Simulation summary

PBEsol gives the (110) surface of TiTaAl2 in Pmmm (6.9 Å film) a theoretical bandgap of 0.0 eV.

HSE06 predicts that Ga2BAs3 in Imm2 has a theoretical bandgap of 1.2 eV.

HSE06 predicts that ScGe2SbS5 in P3m1 has a theoretical bandgap of 1.2 eV.

LDA predicts that a free-standing 2D crystal of ordered In0.5Ga0.5S in P63mc (4L) has a theoretical bandgap of 0.6 eV.

rSCAN gives a free-standing 2D crystal of SnHfS4 in P2/m (2L) a theoretical bandgap of 0.6 eV.

SCAN predicts that a (010)-oriented surface of Al2GaAs3 in Imm2 (thickness t = 12.2 Å) has a theoretical bandgap of 1.3 eV.

PBE+D3(BJ) predicts that a free-standing 2D crystal of BiSbBr6 in C2 (1-layer) has a theoretical bandgap of 2.6 eV.

HSE06@PBE gives the (010) surface of GeSiO4 in Pc (14.1 Å film) a theoretical bandgap of 4.9 eV.